Computed values

[DFT (PBEsol)] barium metaplumbate (space group Imma), Liᵢ⁰ center, supercell of 30 atoms: maximum displacement of a host atom from its unrelaxed position = 0.351 angstrom
[DFT (PBEsol)] InVC₂ (indium vanadium carbide) (space group P3m1), Liᵢ⁰ center, supercell of 36 atoms: maximum displacement of a host atom from its unrelaxed position = 0.118 angstrom
[DFT (PBEsol)] Sn₄GeSeTe₄ (space group Cm), Geᵢ⁰ center, supercell of 30 atoms: maximum displacement of a host atom from its unrelaxed position = 0.757 angstrom
[DFT (PBEsol)] alpha-Zr (space group P63/mmc), neutral Zr interstitial, 36-atom cell: maximum displacement of a host atom from its unrelaxed position = 0.418 angstrom